Calculations on Co 2p core electrons in Mn<sub>2</sub>CoSn (Imm2, orthorhombic) (reference: CoTe2, in space group 164) with r2SCAN yield a XPS binding energy referenced to E<sub>F</sub> of 778.18 eV, a chemical shift of the core level of 0.12 eV, an initial-state contribution to the binding energy shift of 0.77 eV and a relaxation contribution to the binding energy shift of -0.65 eV.
Calculations on Ni 2p core electrons in Ni<sub>3</sub>Pt (I4/mmm, tetragonal) (reference: NiAl, in space group 221) with r2SCAN yield a XPS binding energy referenced to E<sub>F</sub> of 852.00 eV, a chemical shift of the core level of -0.80 eV, an initial-state contribution to the binding energy shift of 0.06 eV and a relaxation contribution to the binding energy shift of -0.86 eV.
Calculations on C 1s core electrons in orthorhombic W<sub>2</sub>C with HSE06 yield a XPS binding energy referenced to E<sub>F</sub> of 283.48 eV.
With HSE06, we obtain for In 3d5/2 core electrons in SrIrIn<sub>2</sub> (Cmcm, orthorhombic) a XPS binding energy referenced to E<sub>F</sub> of 440.93 eV.
Calculations on B 1s core electrons in Dy<sub>3</sub>Ni<sub>13</sub>B<sub>2</sub> (P6/mmm, hexagonal) (reference: ZrB2, in space group 191) with r2SCAN yield a XPS binding energy referenced to E<sub>F</sub> of 187.42 eV, a chemical shift of the core level of -0.48 eV, an initial-state contribution to the binding energy shift of -0.05 eV and a relaxation contribution to the binding energy shift of -0.43 eV.
Calculations on the W 4f core level of α-WB (I41/amd) (reference: tungsten, in space group 229) with r2SCAN yield a XPS binding energy referenced to E<sub>F</sub> of 31.82 eV, a chemical shift of the core level of 0.42 eV, an initial-state contribution to the binding energy shift of 0.53 eV and a relaxation contribution to the binding energy shift of -0.11 eV.
With r2SCAN, we obtain for Ga 2p core electrons in Hf<sub>5</sub>Ga<sub>2</sub>C<sub>3</sub> (R-3m, rhombohedral) (reference: gallium, in space group 64) a XPS binding energy referenced to E<sub>F</sub> of 1115.69 eV, a chemical shift of the core level of -0.71 eV, an initial-state contribution to the binding energy shift of -0.75 eV and a relaxation contribution to the binding energy shift of 0.04 eV.
Calculations on the Al 2p core level of Nb2AlC MAX phase (P63/mmc) (reference: aluminium, in space group 225) with r2SCAN yield a XPS binding energy referenced to E<sub>F</sub> of 72.23 eV, a chemical shift of the core level of -0.47 eV, an initial-state contribution to the binding energy shift of -0.73 eV and a relaxation contribution to the binding energy shift of 0.26 eV.
Calculations on the La 3d5/2 core level of La2Ni2In (P4/mbm) with HSE06 yield a XPS binding energy referenced to E<sub>F</sub> of 826.72 eV.
Calculations on Sr 3d5/2 core electrons in SrRh<sub>2</sub>P<sub>2</sub> (I4/mmm, tetragonal) with HSE06 yield a XPS binding energy referenced to E<sub>F</sub> of 132.50 eV.
With r2SCAN, we obtain for S 2p core electrons in BaVSe<sub>2</sub>S (Amm2, orthorhombic) (reference: 2H-TaS2, in space group 194) a XPS binding energy referenced to E<sub>F</sub> of 160.27 eV, a chemical shift of the core level of -0.54 eV, an initial-state contribution to the binding energy shift of -0.20 eV and a relaxation contribution to the binding energy shift of -0.34 eV.
Calculations on N 1s core electrons in Al<sub>7</sub>C<sub>3</sub>N<sub>3</sub> (P6<sub>3</sub>mc, hexagonal) (reference: TiN, in space group 225) with r2SCAN yield a XPS binding energy referenced to E<sub>F</sub> of 397.45 eV, a chemical shift of the core level of 0.28 eV, an initial-state contribution to the binding energy shift of -0.68 eV and a relaxation contribution to the binding energy shift of 0.96 eV.
With r2SCAN, we obtain for Ir 4f core electrons in TiNiIrZn (I-4m2, tetragonal) (reference: iridium, in space group 225) a XPS binding energy referenced to E<sub>F</sub> of 60.15 eV, a chemical shift of the core level of -0.65 eV, an initial-state contribution to the binding energy shift of -0.90 eV and a relaxation contribution to the binding energy shift of 0.25 eV.
With r2SCAN, we obtain for the Mg 2p core level of MgNi2Bi4 (Cmcm) (reference: magnesium, in space group 194) a XPS binding energy referenced to E<sub>F</sub> of 49.75 eV, a chemical shift of the core level of 0.25 eV, an initial-state contribution to the binding energy shift of 0.02 eV and a relaxation contribution to the binding energy shift of 0.23 eV.
With r2SCAN, we obtain for Nb 3d core electrons in NbP (I4<sub>1</sub>md, tetragonal) (reference: niobium, in space group 229) a XPS binding energy referenced to E<sub>F</sub> of 203.25 eV, a chemical shift of the core level of 0.95 eV, an initial-state contribution to the binding energy shift of 0.90 eV and a relaxation contribution to the binding energy shift of 0.06 eV.
Calculations on the Ni 2p core level of ScNi (Pm-3m) (reference: NiAl, in space group 221) with r2SCAN yield a XPS binding energy referenced to E<sub>F</sub> of 852.47 eV, a chemical shift of the core level of -0.33 eV, an initial-state contribution to the binding energy shift of -0.07 eV and a relaxation contribution to the binding energy shift of -0.26 eV.
Calculations on Al 2p core electrons in V<sub>2</sub>AlC MAX phase (P6<sub>3</sub>/mmc, hexagonal) (reference: aluminium, in space group 225) with r2SCAN yield a XPS binding energy referenced to E<sub>F</sub> of 72.10 eV, a chemical shift of the core level of -0.60 eV, an initial-state contribution to the binding energy shift of -0.87 eV and a relaxation contribution to the binding energy shift of 0.27 eV.
Calculations on N 1s core electrons in Ti<sub>7</sub>MoN<sub>8</sub> (Fm-3m, cubic) (reference: TiN, in space group 225) with r2SCAN yield a XPS binding energy referenced to E<sub>F</sub> of 397.28 eV, a chemical shift of the core level of 0.11 eV, an initial-state contribution to the binding energy shift of 0.12 eV and a relaxation contribution to the binding energy shift of 0.00 eV.
Calculations on the C 1s core level of monoclinic Nb6C5 (C2/m) (reference: graphite, in space group 194) with r2SCAN yield a XPS binding energy referenced to E<sub>F</sub> of 282.95 eV, a chemical shift of the core level of -1.45 eV, an initial-state contribution to the binding energy shift of -0.17 eV and a relaxation contribution to the binding energy shift of -1.27 eV.
With r2SCAN, we obtain for Ga 2p core electrons in CaRh<sub>2</sub>Ga<sub>3</sub> (Cmcm, orthorhombic) (reference: gallium, in space group 64) a XPS binding energy referenced to E<sub>F</sub> of 1116.15 eV, a chemical shift of the core level of -0.25 eV, an initial-state contribution to the binding energy shift of -0.32 eV and a relaxation contribution to the binding energy shift of 0.07 eV.
Calculations on Ni 2p3/2 core electrons in Ni<sub>2</sub>In<sub>3</sub> (P-3m1, trigonal) with HSE06 yield a XPS binding energy referenced to E<sub>F</sub> of 850.12 eV.
Calculations on Rh 3d core electrons in Zr<sub>3</sub>Rh<sub>7</sub>Si<sub>4</sub> (C2/m, monoclinic) (reference: rhodium, in space group 225) with r2SCAN yield a XPS binding energy referenced to E<sub>F</sub> of 307.35 eV, a chemical shift of the core level of 0.15 eV, an initial-state contribution to the binding energy shift of -0.18 eV and a relaxation contribution to the binding energy shift of 0.33 eV.
Calculations on B 1s core electrons in MgNi<sub>3</sub>B<sub>2</sub> (P6<sub>4</sub>22, hexagonal) (reference: ZrB2, in space group 191) with r2SCAN yield a XPS binding energy referenced to E<sub>F</sub> of 187.77 eV, a chemical shift of the core level of -0.13 eV, an initial-state contribution to the binding energy shift of 0.20 eV and a relaxation contribution to the binding energy shift of -0.32 eV.
Calculations on the V 2p core level of paramontroseite VO2 (Pnma) (reference: vanadium, in space group 229) with r2SCAN yield a XPS binding energy referenced to E<sub>F</sub> of 513.05 eV, a chemical shift of the core level of 0.95 eV, an initial-state contribution to the binding energy shift of 1.93 eV and a relaxation contribution to the binding energy shift of -0.99 eV.
With r2SCAN, we obtain for Co 2p core electrons in L12 TiCo<sub>3</sub> (reference: CoTe2, in space group 164) a XPS binding energy referenced to E<sub>F</sub> of 778.11 eV, a chemical shift of the core level of 0.05 eV, an initial-state contribution to the binding energy shift of 0.74 eV and a relaxation contribution to the binding energy shift of -0.69 eV.
With r2SCAN, we obtain for Sr 3d core electrons in SrRhGe<sub>3</sub> (I4mm, tetragonal) (reference: strontium, in space group 225) a XPS binding energy referenced to E<sub>F</sub> of 132.82 eV, a chemical shift of the core level of -1.38 eV, an initial-state contribution to the binding energy shift of -1.72 eV and a relaxation contribution to the binding energy shift of 0.34 eV.
Calculations on Pt 4f core electrons in Pt<sub>5</sub>GaP (P4/mmm, tetragonal) (reference: platinum, in space group 225) with r2SCAN yield a XPS binding energy referenced to E<sub>F</sub> of 71.97 eV, a chemical shift of the core level of 0.90 eV, an initial-state contribution to the binding energy shift of 0.27 eV and a relaxation contribution to the binding energy shift of 0.63 eV.
Calculations on Sb 3d core electrons in Ag<sub>6</sub>Au<sub>12</sub>Sb (R-3, rhombohedral) (reference: antimony, in space group 166) with r2SCAN yield a XPS binding energy referenced to E<sub>F</sub> of 528.15 eV, a chemical shift of the core level of -0.05 eV, an initial-state contribution to the binding energy shift of 0.01 eV and a relaxation contribution to the binding energy shift of -0.06 eV.
With r2SCAN, we obtain for Sr 3d core electrons in antiperovskite Sr<sub>3</sub>SnO (reference: strontium, in space group 225) a XPS binding energy referenced to E<sub>F</sub> of 133.82 eV, a chemical shift of the core level of -0.38 eV, an initial-state contribution to the binding energy shift of -0.82 eV and a relaxation contribution to the binding energy shift of 0.44 eV.
With HSE06, we obtain for Bi 4f7/2 core electrons in anti-ThCr2Si2-type Gd<sub>2</sub>BiO<sub>2</sub> a XPS binding energy referenced to E<sub>F</sub> of 154.85 eV.
Calculations on Sr 3d core electrons in perovskite SrVO<sub>3</sub> (reference: strontium, in space group 225) with r2SCAN yield a XPS binding energy referenced to E<sub>F</sub> of 132.79 eV, a chemical shift of the core level of -1.41 eV, an initial-state contribution to the binding energy shift of -2.55 eV and a relaxation contribution to the binding energy shift of 1.15 eV.
With r2SCAN, we obtain for Pb 4f core electrons in Yb<sub>3</sub>Pt<sub>3</sub>TlPb<sub>2</sub> (Amm2, orthorhombic) (reference: lead, in space group 225) a XPS binding energy referenced to E<sub>F</sub> of 136.58 eV, a chemical shift of the core level of -0.32 eV, an initial-state contribution to the binding energy shift of -0.27 eV and a relaxation contribution to the binding energy shift of -0.04 eV.